{"formula": "SiC", "sg": "Imm2", "xc": "GFN1-xTB (tight binding)", "computed widest DOS gap near the Fermi level EF [eV]": 1.020, "computed E_LUMO − E_HOMO [eV]": 1.020, "measured": "SiC (6H, P63mc): band gap 3.03 eV (0 K, indirect)"}
{"formula": "ZnSnO3", "sg": "R32", "xc": "PBE+D3(BJ)", "computed widest DOS gap near the Fermi level EF [eV]": 0.931, "computed E_LUMO − E_HOMO [eV]": 0.931, "measured": "ZnSnO3 (phase not stated): band gap 3.5 eV (1e+20 carriers per cm³)"}
{"formula": "Al2PAs", "sg": "P3m1", "case": "neutral H interstitial, 48-atom cell", "xc": "r2SCAN+D4", "computed widest DOS gap near the Fermi level EF [eV]": 1.356, "computed E_LUMO − E_HOMO [eV]": 0.000}
{"formula": "alpha-MgCl2", "case": "neutral Cl vacancy, supercell of 36 atoms", "xc": "PBE0@PBE", "computed widest DOS gap near the Fermi level EF [eV]": 3.865, "computed E_LUMO − E_HOMO [eV]": 2.428, "net μ_spin per cell [μB]": 1, "largest on-site spin moment [μB]": 0.034, "measured": "undoped MgCl2 (R-3m): band gap 9.2 eV"}